Computed values

Task: estimate the PBEsol result for an Al dopant on a Pb site (Al_Pb) in cubic Sn3PbSe4 in Pm-3m (1-in-4 replacement) (remark: doubtful: the moment doesn't fit the electron count, so bands are partly filled on this k-mesh).
Answer: total spin moment m_s of the cell 0.749 Bohr magnetons and maximum spin magnetic moment on a single atom 0.145 Bohr magnetons

Task: estimate the r2SCAN result for the neutral Sr vacancy (V_Sr) (12-fold site) in tetragonal Ba3Sr3GaBiO2 in P-4m2 (30 atoms/cell).
Answer: N(E) within ~0.4 eV of E_F 0.310 states/eV per atom

Task: estimate the PBEsol result for a (110)-oriented tetragonal CuZr2 surface in I4/mmm (9.0-Å-thick slab).
Answer: electron work function 3.90 eV

Q: What does PBEsol give for the (11-20) surface of rhombohedral LaAlO3 in R-3c (10.7 Å film)?
A: The γ_surf is 1.42 J m-2.

Task: estimate the PBE+D3(BJ) result for orthorhombic vanadium(III) oxyfluoride in Pmmn.
Answer: cell length a 3.118 Å, b 3.828 Å, ρ 4.266 g/cm^3 and average distance from each atom to its closest neighbor 1.969 Å
As measured, VOF (rutile, P42/mnm) has a density of 4.46 g/cm³ (directly observed density).

Task: estimate the optB88-vdW result for a neutral Ge vacancy (site 5 of 5) in SnGe7 in Amm2 (32-atom cell).
Answer: N(E) within ~0.4 eV of E_F 0.187 states/eV per atom

Q: What does PBE give for the (11-20) surface of LaYO3 in P3m1 (7.6 Å film) (remark: doubtful: it includes the strain energy of another functional's geometry)?
A: The γ_surf is 1.04 J m-2.

Task: estimate the HSE06 result for a (001)-oriented monoclinic NaBiO2 surface in C2/c (9.6-Å-thick slab).
Answer: ionization energy 5.28 eV

Q: What does PBEsol give for a (110)-oriented cubic CaHfIrZn surface in F-43m (7.0-Å-thick slab)?
A: The γ_surf is 1.05 J m-2.

Q: What does PBE+D3(BJ) give for InSb3Te6 in Cm (remark: doubtful)?
A: The N(E) within ~0.2 eV of E_F is 0.101 states/eV per atom.

Q: What does r2SCAN give for cubic TiPtSi in F-43m?
A: The computed VBM–CBM gap is 1.09 eV.

Task: estimate the LDA result for orthorhombic Hg2SiO4 in Fddd.
Answer: atomic volume 13.3 Å³ per atom